First-principles data

gas-phase dissociative electron attachment e⁻ + SiH(OMe)3 → SiH(OMe)2 + OCH3⁻ / CCSD(T)//ωB97X-D3(BJ) (remark: not checked against measurements) / thermochemical threshold at 0 K 3.76 eV
gas-phase DI process e⁻ + GaCl₂(NC₄H₈) → 2e⁻ + GaCl₂⁺ + NC₄H₈, ligand: pyrrolidino / r²SCAN-D4//ωB97X-D3(BJ) (remark: not checked against measurements) / thermochemical threshold at 0 K 11.09 eV
gas-phase dissociative electron attachment e⁻ + AlH(nPr) → AlH⁻ + nPr / B2GP-PLYP-D3(BJ)//ωB97X-D3(BJ) (remark: not checked against measurements) / thermochemical threshold at 0 K 1.64 eV
gas-phase dissociative electron attachment e⁻ + HfBr(NMe2) → Hf(NMe2) + Br⁻ / PBE0-D3(BJ)//ωB97X-D3(BJ) (remark: not checked against measurements; the spin-orbit correction may lower a closed shell slightly too much) / thermochemical threshold at 0 K 1.29 eV